Computed values

Ba2Ge2Se3Te3 (Cm) | SCAN | electronic DOS in a window of about ±0.2 eV centered on the Fermi energy 0.303 states/eV per atom